{"formula": "Si7C", "sg": "Pmm2, orthorhombic", "case": "+2.4% uniaxial strain along [010], other dimensions held", "xc": "HSE06 hybrid DFT", "calculated direct band gap [eV]": 0.172, "E_strained − E_unstrained [meV/atom]": 7.759, "stress along the uniaxial loading direction (positive for tension) [GPa]": 5.830}
{"formula": "PS", "sg": "C2/c", "case": "at 2 GPa", "xc": "HSE06+D3", "calculated direct band gap [eV]": 2.758}
{"formula": "Tl2Au2Se3S", "sg": "Amm2, orthorhombic", "case": "+1.2% uniaxial strain along [010]", "xc": "HSE06 hybrid DFT", "remark": "doubtful", "calculated direct band gap [eV]": 1.277}
{"formula": "SrMg2Sb2", "sg": "P-3m1, trigonal", "xc": "r2SCAN meta-GGA", "calculated direct band gap [eV]": 2.090}
{"formula": "tetragonal zirconium oxide", "case": "+2% uniaxial strain along [001], other dimensions held", "experiment": "ZrO2 (tetragonal, P42/nmc): smallest direct gap 5.87 eV (film, nanostructure, 5 nm layers in Al2O3 nanolaminate, Al2O3 absorption subtracted, optical transmission and reflection)", "xc": "HSE12", "calculated direct band gap [eV]": 6.344}
{"formula": "PbAg2S2", "sg": "P-3m1, trigonal", "xc": "GGA-PBEsol", "calculated direct band gap [eV]": 0.246}
{"formula": "BClBrI", "sg": "P21/m, monoclinic", "xc": "rVV10", "calculated direct band gap [eV]": 3.177}
{"formula": "InGa2P2As", "sg": "I-4m2, tetragonal", "case": "+2.4% biaxial strain in the (001) plane", "xc": "HSE06 hybrid DFT", "calculated direct band gap [eV]": 1.329}